Computed values

Within ωB97M-V/C-PCM//B3LYP-D4, the In(OH)2(H2O)-PH2 + H2O2 reaction in water (In–P bond oxidation, cluster model of InP) (4 extra explicit H2O, [etchant] = 1 M, multistep oxidation, not the lowest path found) (remark: this method missed its lab check; probably too high, as this functional overestimates saddles with a long O-O bond; the metal has fewer neighbors than in many solids, so may react far more easily than its film; the metal may hold too few waters; ωB97M-V's barriers on metals are below measured ones) is found to have a Gibbs energy barrier at 25 °C (largest rise from the reactants or any minimum reached first) of 126.3 kJ/mol.

aqueous Zr-O scission with HF as the etching species (Zr(OH)F2-OZr(OH)3 cluster for ZrO2) (with 3 extra explicit water molecules and 1 M etchant, route where the new group first attaches to the metal) was studied in PBE0-D3(BJ)/SMD//B3LYP-D4 (remark: this method missed its lab check; the metal has fewer neighbors than in many solids, so may react far more easily than its film; the metal may hold too few waters; ωB97M-V's barriers on metals are below measured ones; forms with a further bridge, which can be much lower, were left out), where its Gibbs energy barrier at 25 °C (largest rise from the reactants or any minimum reached first) equals 47.9 kJ/mol and its log10 of the Eyring rate per bond in s⁻¹ (25 °C, 1 mol/L of etchant) equals 4.4.